First-principles data

Calculations on LaZr (Pm$\bar{3}$m, No. 221) with AM05 yield an energy of formation of 0.27 eV per atom. Calculations on FeCuSbAsO$_6$ (R3, No. 146) with r²SCAN (remark: doubtful: it includes the strain energy of another functional's geometry) yield an energy of formation of -1.10 eV per atom. Calculations on ScRhGeAl$_4$ (P4/mmm, No. 123) with MS0 yield an energy of formation of -0.61 eV per atom. With SOGGA, we obtain for B$_5$N$_3$As$_2$ (Cm, No. 8) an energy of formation of -0.28 eV per atom. With LAK, we obtain for TiSiO4 (I-4m2) (remark: doubtful: it includes the strain energy of another functional's geometry) an energy of formation of -3.03 eV per atom. With OFR2, we obtain for Zr4CoSi4 (C2/m) (remark: doubtful: it includes the strain energy of another functional's geometry) an energy of formation of -0.92 eV per atom. With DFT-LDA, we obtain for MnCo$_5$Sb (P4/mmm, No. 123) an energy of formation of 0.05 eV per atom. With MS0, we obtain for carbon diselenide (Cmce, No. 64) (remark: doubtful: it includes the strain energy of another functional's geometry) an energy of formation of 0.77 eV per atom. With HSE, we obtain for WCo$_2$Ni$_2$Al$_5$ (R3m, No. 160) (remark: doubtful: it includes the strain energy of another functional's geometry) an energy of formation of -0.27 eV per atom. Calculations on GeTa$_4$C$_4$Sn (I$\bar{4}$, No. 82) with DFT-LDA (remark: doubtful: it includes the strain energy of another functional's geometry) yield an energy of formation of 0.46 eV per atom. With r²SCAN, we obtain for Zr$_6$AlSnC$_2$ (Fm$\bar{3}$m, No. 225) an energy of formation of -0.65 eV per atom. With GGA-PBEsol, we obtain for Mg2AgAuSe4 (Cmmm) an energy of formation of -0.54 eV per atom.